First-principles data

formula, system, theory, remark, result
Al-terminated C2/m CuAl(001) with one adsorbed H atom per cell, "cut with its top layer 0.22 Å above the next (Al) layer, termination variant 1, 146 Å² surface cell, cell with β = 125°", DFT (r2SCAN), the bare face reconstructs in this cell, mean Al-H bond length between added atoms and the substrate 1.59 Å
atomic hydrogen adsorbed on L12-structured Al3Li(111) at one atom per cell, lateral cell area of 111 Å², DFT (r2SCAN), -, mean Al-H bond length between added atoms and the substrate 1.83 Å; mean Li-H bond length between added atoms and the substrate 1.89 Å